First-principles data

crystal, space group, functional, remark, result, lab value
Co₃Al, Pm3̄m, EAM (force field), -, G_VRH 165.5 GPa; modulus of elasticity (Hill average) 389.4 GPa; ΔH_mix from the Fm3̄m end members Al and Co -305.5 meV per atom; VRH Poisson's ratio 0.177; longitudinal sound velocity v_l (polycrystalline) 6.986 km/s; polycrystalline transverse sound velocity 4.377 km/s, -
In₂Sc₃YN₆, C2/m, PET-OMat-S (machine-learned potential), -, G_VRH 109.4 GPa; modulus of elasticity (Hill average) 270.4 GPa, -
ZnO, F-43m, PET-OMat-S (machine-learned potential), -, G_VRH 41.20 GPa; modulus of elasticity (Hill average) 111.6 GPa; C11 156.9 GPa; C12 113.7 GPa; C44 63.38 GPa, "ZnO (hexagonal, P63mc): Young's modulus 122 GPa (293 K, polycrystal average from single-crystal data); ZnO (zincite, P63mc): shear modulus 44.2 GPa (polycrystal, 298 K, 99% dense, ultrasonic interferometry)"
CeFeCoP2, I-4m2, PET-OMat-S (machine-learned potential), -, G_VRH 55.57 GPa; modulus of elasticity (Hill average) 142.9 GPa; C11 260.5 GPa; C12 80.20 GPa; C13 92.70 GPa; C33 95.45 GPa, -
CdZnMg₄O₆, Cm, SevenNet-l3i5 (machine-learned potential), -, G_VRH 39.52 GPa; modulus of elasticity (Hill average) 106.0 GPa; max. Γ phonon freq. (computed cell) 555.3 cm^-1; alloy formation enthalpy from the P31m parent compounds Mg₅ZnO₆ and ZnCd₅O₆ 4.023 meV per atom; VRH Poisson's ratio 0.341; longitudinal sound velocity v_l (polycrystalline) 6.432 km/s, -
K4ZnAsP, R3m, PBE, -, G_VRH 7.92 GPa; modulus of elasticity (Hill average) 20.38 GPa; max. Γ phonon freq. (computed cell) 377.4 cm^-1; alloy formation enthalpy from the R3̄m parent compounds K₄ZnP₂ and K₄ZnAs₂ 0.952 meV per atom, -
ordered Al₀.₁₂₅In₀.₅Ga₀.₃₇₅N, P4̄, MACE-MPA-0 (machine-learned potential), -, G_VRH 63.25 GPa; modulus of elasticity (Hill average) 163.7 GPa; C11 185.2 GPa; C12 105.3 GPa; C13 110.0 GPa; C33 173.4 GPa, -
MgCdTiSnO6, R3, MACE-MPA-0+D3(BJ) (machine-learned potential), -, G_VRH 63.86 GPa; modulus of elasticity (Hill average) 168.9 GPa; C11 284.7 GPa; C12 141.8 GPa; C13 93.11 GPa; C33 227.2 GPa, -
ZrTaIr2Si2, Pmn21, MACE-MPA-0 (machine-learned potential), -, G_VRH 112.5 GPa; modulus of elasticity (Hill average) 291.6 GPa; VRH Poisson's ratio 0.295; longitudinal sound velocity v_l (polycrystalline) 5.526 km/s; polycrystalline transverse sound velocity 2.977 km/s; θ_D from the mean sound velocity 396.5 K, -
YAuZn4, P6/mmm, PET-MAD-S 1.6 (machine-learned potential), -, G_VRH 44.36 GPa; modulus of elasticity (Hill average) 114.0 GPa; C11 157.7 GPa; C12 56.68 GPa; C13 59.42 GPa; C33 129.8 GPa, -
ordered In₀.₂₅Al₀.₇₅P₀.₅Sb₀.₅, Pmm2, PET-MAD-S 1.6 (machine-learned potential), -, G_VRH 31.39 GPa; modulus of elasticity (Hill average) 80.23 GPa; max. Γ phonon freq. (computed cell) 377.6 cm^-1; VRH Poisson's ratio 0.278; empirical-model Hv 4.740 GPa; longitudinal sound velocity v_l (polycrystalline) 5.043 km/s, -
ordered AlP₀.₂₅Sb₀.₅As₀.₂₅, Cm, PET-MAD-S 1.6 (machine-learned potential), -, G_VRH 34.91 GPa; modulus of elasticity (Hill average) 87.84 GPa; max. Γ phonon freq. (computed cell) 391.5 cm^-1; alloy formation enthalpy from the Cm parent compounds Al₄PAs₃ and Al₄PSb₃ 10.96 meV per atom; VRH Poisson's ratio 0.258; empirical-model Hv 5.271 GPa, -
BaSr3Cu2O6, C2, MACE-MPA-0 (machine-learned potential), -, G_VRH 50.74 GPa; modulus of elasticity (Hill average) 128.8 GPa; VRH Poisson's ratio 0.269, -
In₃AsP₂, Cmc2₁, PET-OMAD-S (machine-learned potential), -, G_VRH 27.96 GPa; modulus of elasticity (Hill average) 72.68 GPa; max. Γ phonon freq. (computed cell) 323.2 cm^-1; VRH Poisson's ratio 0.300; empirical-model Hv 4.222 GPa; longitudinal sound velocity v_l (polycrystalline) 4.396 km/s, -
ordered GaP₀.₅As₀.₅, Pmn2₁, r²SCAN, -, G_VRH 51.99 GPa; modulus of elasticity (Hill average) 128.1 GPa; VRH Poisson's ratio 0.232; empirical-model Hv 7.851 GPa; longitudinal sound velocity v_l (polycrystalline) 5.601 km/s; polycrystalline transverse sound velocity 3.309 km/s, -
AgCu₃O₂, R3̄m, MACE-MPA-0 (machine-learned potential), -, G_VRH 5.12 GPa; modulus of elasticity (Hill average) 15.00 GPa; max. Γ phonon freq. (computed cell) 586.9 cm^-1; VRH Poisson's ratio 0.465; longitudinal sound velocity v_l (polycrystalline) 3.533 km/s; polycrystalline transverse sound velocity 0.902 km/s, -
spinel ZnSc₂O₄, -, rigid-ion Morse (force field), -, G_VRH 75.79 GPa; modulus of elasticity (Hill average) 197.6 GPa; C11 251.8 GPa; C12 125.4 GPa; C44 85.57 GPa; VRH Poisson's ratio 0.303, -
fcc calcium, Fm3̄m, PBE, "doubtful: differences from other cells or methods may come from unequal k-meshes, smearings or other settings", G_VRH 8.25 GPa; modulus of elasticity (Hill average) 21.41 GPa; C11 22.39 GPa; C12 15.28 GPa; C44 14.34 GPa; VRH Poisson's ratio 0.298, "shear modulus 7.4 GPa (fcc), Young's modulus 20 GPa (fcc), C11 22.8 GPa (single crystal), C12 16 GPa (single crystal), C44 14 GPa (single crystal), Poisson's ratio 0.31 (348 K)"
PdPtGeSi, Pmc2₁, PET-MAD-S 1.6 (machine-learned potential), -, G_VRH 58.63 GPa; modulus of elasticity (Hill average) 155.4 GPa; VRH Poisson's ratio 0.326; longitudinal sound velocity v_l (polycrystalline) 4.605 km/s; polycrystalline transverse sound velocity 2.342 km/s; θ_D from the mean sound velocity 312.6 K, -
InGa2AlAs4, Cm, PBE, -, G_VRH 35.00 GPa; modulus of elasticity (Hill average) 87.33 GPa; VRH Poisson's ratio 0.248; empirical-model Hv 5.285 GPa; longitudinal sound velocity v_l (polycrystalline) 4.653 km/s; polycrystalline transverse sound velocity 2.695 km/s, -
CoIrGeSi, P2₁, PBE, doubtful, G_VRH 62.23 GPa; modulus of elasticity (Hill average) 164.9 GPa; VRH Poisson's ratio 0.325; longitudinal sound velocity v_l (polycrystalline) 4.633 km/s; polycrystalline transverse sound velocity 2.359 km/s; θ_D from the mean sound velocity 334.2 K, -
Ca3Ag2AuPSb2, Pm, PET-OMat-S (machine-learned potential), -, G_VRH 26.67 GPa; modulus of elasticity (Hill average) 68.84 GPa; max. Γ phonon freq. (computed cell) 223.0 cm^-1; alloy formation enthalpy from the P6̄ parent compounds Ca₃Ag₃PSb₂ and Ca₃Au₃PSb₂ 3.150 meV per atom, -
ordered Mg₀.₃₇₅Cd₀.₁₂₅Hg₀.₂₅Zn₀.₂₅Te, C2, PET-OMat-S+D3(BJ) (machine-learned potential), -, G_VRH 14.17 GPa; modulus of elasticity (Hill average) 38.04 GPa; max. Γ phonon freq. (computed cell) 271.5 cm^-1; alloy formation enthalpy from the I4̄ parent compounds Cd₂HgZnTe₄ and Mg₂HgZnTe₄ -0.299 meV per atom; VRH Poisson's ratio 0.342; longitudinal sound velocity v_l (polycrystalline) 3.258 km/s, -
AlInNSb, P3m1, PET-OMAD-S (machine-learned potential), -, G_VRH 15.36 GPa; modulus of elasticity (Hill average) 42.83 GPa; C11 86.59 GPa; C12 65.44 GPa; C13 41.76 GPa; C33 139.9 GPa, -